- Al2ScCNO (R-3m, no. 166), +1.5% uniaxial strain along [11-20]: AM05 (remark: doubtful: the gap is so narrow that the bands may be crossed or inverted) calculated minimum vertical band gap 0.662 eV
- ordered LiIn0.5Al0.5SeS (C2, no. 5): r2SCAN0 calculated minimum vertical band gap 4.031 eV
- SnCdPb4S6 (P-3m1, no. 164): hybrid DFT (HSE06) calculated minimum vertical band gap 0.766 eV
- BSi2P (I-42d, no. 122), +2.4% uniaxial strain along [100]: hybrid DFT (HSE06) calculated minimum vertical band gap 0.909 eV
- ordered CdS0.25Se0.75 (Pm, no. 6): DFT (r2SCAN) calculated minimum vertical band gap 1.165 eV
- ordered Ge0.125Si0.875 (Pmm2, no. 25): hybrid DFT (HSE06) calculated minimum vertical band gap 1.286 eV
- TiHf2SiC4 (P3m1, no. 156), at 2 GPa: PBE0 calculated minimum vertical band gap 2.472 eV
- ordered Cd0.75Hg0.25S0.5Se0.5 (R3m, no. 160): MN15 calculated minimum vertical band gap 2.285 eV
- Ga4BAs5 (R3m, no. 160), +1% uniaxial strain along [11-20]: DFT (r2SCAN) calculated minimum vertical band gap 0.166 eV
- CsAgSe (P63/mmc): hybrid DFT (HSE06) calculated minimum vertical band gap 1.214 eV
- ordered In0.5Al0.5P0.5As0.5 (R3m, no. 160), +1% biaxial strain in the (0001) plane: hybrid DFT (HSE06) calculated minimum vertical band gap 1.986 eV
- TiSn2S3Se3 (P3m1): rev-vdW-DF2 calculated minimum vertical band gap 0.346 eV
- Ga2CuAuO4 (P-6m2, no. 187), on the lattice of AgCuGa2O4: DFT (PBEsol) calculated minimum vertical band gap 1.354 eV
- ordered Mg0.6Zn0.4Te (I-4m2, no. 119), +1.5% uniaxial strain along [001]: HSE12s calculated minimum vertical band gap 2.649 eV
- Li2GeS3 (Cc): GW (G0W0@HSE06) calculated minimum vertical band gap 4.736 eV
- CdSiF6 (R-3, no. 148), -1% biaxial strain in the (10-10) plane: vdW-DF3-opt1 calculated minimum vertical band gap 5.154 eV
- Ga2Ba3O6 (I4/mmm, no. 139): GW (G0W0@HSE06) calculated minimum vertical band gap 3.322 eV
- SnAg2BeTe3Se (P1, no. 1): hybrid DFT (HSE06) calculated minimum vertical band gap 1.239 eV
- VLiBeO4 (I-4, no. 82): r2SCAN-L calculated minimum vertical band gap 3.658 eV
- HgCN2 (P21/c, no. 14), +3% biaxial strain in the (010) plane: hybrid DFT (HSE06) calculated minimum vertical band gap 3.573 eV
- HfRb2Cl6 (R-3, no. 148): DSH calculated minimum vertical band gap 7.396 eV
- AlGa2N2P (Imm2, no. 44), +1.6% biaxial strain in the (001) plane: r2SCAN0 calculated minimum vertical band gap 2.223 eV
- Al4CdP4Te (R3m, no. 160): DFT (PBEsol) (remark: doubtful: the gap is so narrow that the bands may be crossed or inverted) calculated minimum vertical band gap 0.872 eV
- ordered ZnS0.2Te0.8 (I-4m2, no. 119): hybrid DFT (HSE06) calculated minimum vertical band gap 2.079 eV
- Sc2Zn3O6 (R3m, no. 160): hybrid DFT (HSE06) calculated minimum vertical band gap 3.757 eV
- Be4PbSSe4 (I-4m2, no. 119), on the lattice of CdBe4SSe4: DFT (r2SCAN) calculated minimum vertical band gap 1.495 eV
- PdFr2H6 (Fm-3m, no. 225), at 1 GPa: hybrid DFT (HSE06) calculated minimum vertical band gap 4.322 eV
- SnHf2S2Se4 (P3m1, no. 156), -3% biaxial strain in the (0001) plane: HSE06+D3(BJ) calculated minimum vertical band gap 1.677 eV, energy relative to the unstrained structure 22.91 meV atom⁻¹, average in-plane stress (σxx + σyy)/2 (tensile > 0) -5.548 GPa
- SnGe2Si5 (P-42m): r2SCAN0 calculated minimum vertical band gap 1.419 eV
- YSH (P63/mmc, no. 194), +1% biaxial strain in the (11-20) plane: SCAN+rVV10 calculated minimum vertical band gap 2.465 eV
- In2MgSe4 (I-42m, no. 121): r2SCAN+D3(BJ) calculated minimum vertical band gap 1.559 eV
- Ga4ZnP4S (R3m, no. 160), on the lattice of CdGa4P4S: hybrid DFT (HSE06) calculated minimum vertical band gap 2.223 eV